We ran DFT-r2SCAN on tetragonal SrLa₂S₂F₄ (I4/mmm) (+1% biaxial (001) strain at constant perpendicular cell length) and found that its energy relative to the unstrained structure is 2.377 meV atom⁻¹ and its avg. in-plane stress (+ = tension) is 2.041 GPa. When tetragonal VFe₄ (I4/mmm) is calculated with PET-OMat-S (machine-learned potential), the ΔHf is -0.1 eV/atom. When orthorhombic V₂Cu (Fmmm) (with the lattice vectors of V₂Pd) is calculated with r2SCAN+SOC, the lowest zone-centre optic mode frequency (negative when imaginary) is 115.3 cm-1. When YAlN2 (P3m1) (-3% uniaxial strain along [1-100]) is calculated with DD-RSH-CAM, the calculated band gap is 3.1 eV. We ran rev-vdW-DF2 on fluorite-type SrCl₂ (-0.8% strain applied along the [110] axis) and found that its lowest zone-centre optic mode frequency (negative when imaginary) is 140.6 cm-1. We ran DFT-HSE06 on tetragonal InHCl (I4/mmm) (at p = 6 GPa) (remark: doubtful: two programs disagree under PBEsol) and found that its atomic volume is 19 Å³ per atom. When cubic Pb₃As₄ (P4̄3m) is calculated with DFT-r2SCAN, the atomic volume is 30 Å³ per atom. When BaMgIn3 (I-4m2) (-1% biaxial strain in the (001) plane) is calculated with DFT-r2SCAN, the a is 4.790 Å, the c-axis lattice parameter is 12.68 Å, the density ρ is 5.774 g/cm³, the avg. NN distance rNN is 3.070 Å, the shortest Ba nearest-neighbour distance is 3.681 Å and the largest Ba–ligand distance in the first coordination shell is 3.974 Å. We ran DFT-PBEsol on orthorhombic Ti₂WAl₃ (Cmmm) and found that its VRH shear modulus G is 68.10 GPa, its polycrystalline Young's modulus (Hill) is 176.4 GPa, its Poisson's ratio (Hill) is 0.295, its polycrystalline P-wave velocity is 6.011 km s⁻¹, its transverse elastic wave velocity in the polycrystal is 3.242 km s⁻¹ and its θD from elastic constants is 433.1 K. We ran DFT-HSE06 on orthorhombic ScYN₂ (Pmm2) and found that its calculated band gap is 0.9 eV. We ran SCAN+rVV10 on rhombohedral Al₄C₃ (R3̄m) (-0.75% biaxial strain parallel to (112̄0)) and found that its calculated band gap is 1.5 eV. When unstrained Al4C3 (R-3m) is measured, the band gap is 3.0 eV (approximate value). We ran EAM (force field) on Mo2Ag2Cu (I4mm) (+1.6% uniaxial strain along [001]) (remark: doubtful: it relaxed to a cell whose proportions differ from the given one's by over 8%) and found that its lowest zone-centre optic mode frequency (negative when imaginary) is 69.19 cm-1.